[optB88-vdW//rev-vdW-DF2] CCHC adsorbed on Rh(211) precovered with 19.7 O per nm², 1.07 nm² cell (remark: the same calculation in rev-vdW-DF2 missed its lab check on clean surfaces; the surface itself rearranges; the layer rearranges into a higher form than its reference, and a lower one may exist; may include a further rebuilding of the surface): ΔE_form (ref. CH4(g) and H2(g)) = 5.57 eV, change in adsorption energy relative to the clean surface (positive = weaker binding) = 2.09 eV
[DD-PBE0] substitutional nitrogen impurity (N_O) in amorphous In-Ga-Zn-O of composition In:Ga:Zn = 2:1:2, O site, d(O–Ga) = 1.78, 1.91 Å and d(O–In) = 2.15 Å in the pristine structure, EF = E_CBM, chemical potentials from ½N2 and ½O2 (remark: a learned potential made the glass; not checked against measurements, and a related check on crystals missed; one site in one model): E_f (q = +1) = 5.72 eV, E_f (q = -1) = 4.19 eV